First-principles data

crystal & space group & case & functional & remark & result \\
\hline
PdPtNi6 & Pmm2 & - & r2SCAN & - & D(E) averaged from about 0.2 eV below to about 0.2 eV above EF 1.352 states/eV per atom; DOS spin polarization near EF -79.25 %; largest atomic spin magnetic moment 0.891 μB \\
In4NPAs2 & P1 & - & PBE & - & theoretical bandgap 0.00 eV \\
Ta5NbN6 & P-6 & +2.4% [11-20] uniaxial strain, lateral dimensions fixed & PBEsol & - & average distance from each atom to its closest neighbor 2.089 Å; minimum distance from N to its nearest neighbors 2.047 Å; distance from N to its farthest first-shell neighbor 2.189 Å \\
Cd3F2Br2Cl2 & Fmmm & uniaxial [010] strain of +1% & PBEsol & - & frequency of the lowest Γ-point optical mode (negative values denote imaginary frequencies) -26.38 cm^-1; orientationally averaged electronic relative permittivity εr,∞ 3.145 \\
HfPtSe4 & C2/m & (100) in-plane biaxial strain of -2.4%, no out-of-plane cell relaxation & rev-vdW-DF2 & - & D(E) averaged from about 0.2 eV below to about 0.2 eV above EF 0.184 states/eV per atom; strain energy 10.92 meV atom⁻¹; avg. in-plane stress (+ = tension) -3.078 GPa \\
Ti5VO10 & Amm2 & (001)-plane biaxial strain: +1% & PBEsol & - & a 9.932 Å; cell parameter along the b axis 3.820 Å; lattice parameter c 9.582 Å; density ρ 4.113 g/cm3; average distance from each atom to its closest neighbor 1.919 Å; minimum distance from V to its nearest neighbors 1.928 Å \\
Ga6AlInP8 & Pm & uniaxial [010] strain of +1.6% & PBE+D3(BJ) & - & me* 0.11 m_0 \\
Ni3Cu3Sn2 & Pm & uniaxial [100] strain of +1% & r2SCAN & - & a 4.646 Å; cell parameter along the b axis 4.271 Å; lattice parameter c 5.326 Å; density ρ 9.493 g/cm3; average distance from each atom to its closest neighbor 2.572 Å; minimum distance from Cu to its nearest neighbors 2.531 Å \\
TaNbAsP & Pmm2 & +1.6% uniaxial strain along [010] & PET-OMAD-S (machine-learned potential) & - & average volume per atom 16.4 Å^3/atom \\
Er2RuNi3 & P6_3/mmc & - & PBE & - & average volume per atom 15.7 Å^3/atom \\
ordered Mg0.5Cd0.5F2 & Cmmm & (010)-plane biaxial strain: -1.5% & PET-OMAD-S (machine-learned potential) & without LO-TO splitting & ω_max(Γ) 510 cm^-1 \\
ordered Ge0.125Si0.875 & R3m & - & GFN1-xTB (tight binding) & - & me* 0.34 m_0 \\